TASK on r²SCAN geometries gives beta-Ga2O3 (C2/m) containing 3.2×10²¹ iodine atoms per cubic centimeter in place of 5.56% of its oxygen atoms (periodic array of neutral dopants, site next to 3 Ga (1 tetrahedral), undoped r2SCAN lattice, no SOC) (remark: not checked against measurements; the valence band edge is ill-defined) a calculated mean energy of the third-lowest impurity band in the gap (above the valence band edge) of 1.09 eV, a calculated bottom of the third-lowest impurity band in the gap (above the valence band edge) of 0.94 eV, a calculated top of the third-lowest impurity band in the gap (above the valence band edge) of 1.28 eV, a filling of the third-lowest impurity band in the gap of 100 %, a share on I of the third-lowest impurity band in the gap of 44 % and a share on I's neighbors of the third-lowest impurity band in the gap of 3 %.

HSE06 on r²SCAN geometries predicts that diamond (Fd-3m) with In on 3.12% of the C sites (5.5×10²¹ cm⁻³) (periodic array of neutral dopants, at the undoped r2SCAN lattice, no spin-orbit coupling) (remark: not checked against measurements; its carriers are neither clearly free nor bound; the valence band edge is ill-defined) has a calculated mean energy of the third-lowest impurity band in the gap (above the valence band edge) of 1.00 eV, a calculated bottom of the third-lowest impurity band in the gap (above the valence band edge) of 0.52 eV, a calculated top of the third-lowest impurity band in the gap (above the valence band edge) of 1.66 eV, a filling of the third-lowest impurity band in the gap of 61 %, a share on In of the third-lowest impurity band in the gap of 25 % and a share on In's neighbors of the third-lowest impurity band in the gap of 36 %.